Calculated properties

DFT-r2SCAN gives orthorhombic ordered Sr₀.₅Ca₀.₅Zn (space group #26) a DOS at EF of 0.71 per eV per atom.

r2SCAN+U gives tetragonal CuNiTeO₆ (space group #102) a DOS at EF of 0.069 per eV per atom.

DFT-r2SCAN gives rhombohedral TlAgO₂ (space group #166) a DOS at EF of 0.13 per eV per atom.

DFT-r2SCAN gives cubic RuRhP (space group #216) a DOS at EF of 0.93 per eV per atom.

DFT-r2SCAN gives MnRu4Al3 (space group P4/mmm) a DOS at EF of 0.54 per eV per atom.

DFT-r2SCAN gives SrNi6As2 (space group P4/mmm) a DOS at EF of 0.77 per eV per atom.

DFT-r2SCAN gives monoclinic Pd₃Pt₇ (space group #12) a DOS at EF of 1.62 per eV per atom.

DFT-r2SCAN gives Ru6Al5As (space group Immm) a DOS at EF of 0.60 per eV per atom.

DFT-r2SCAN gives orthorhombic La₄Rh₃Pt (space group #25) a DOS at EF of 0.41 per eV per atom.

DFT-r2SCAN gives monoclinic Nb₁₀Mo (space group #12) a DOS at EF of 1.22 per eV per atom.

DFT-r2SCAN predicts that half-Heusler MnIrSb has a DOS at EF of 0.52 per eV per atom.

DFT-r2SCAN gives CaFeIrSi2 (space group I-4m2) a DOS at EF of 0.38 per eV per atom.

DFT-r2SCAN predicts that hexagonal Pr₂Ni₁₂P₇ (space group #174) has a DOS at EF of 0.44 per eV per atom.

DFT-r2SCAN predicts that orthorhombic ZrGaSi (space group #63) has a DOS at EF of 0.41 per eV per atom.

DFT-r2SCAN gives orthorhombic LaMg₄Al₂ (space group #65) a DOS at EF of 0.43 per eV per atom.

DFT-r2SCAN gives hexagonal BaInSn (space group #187) a DOS at EF of 0.49 per eV per atom.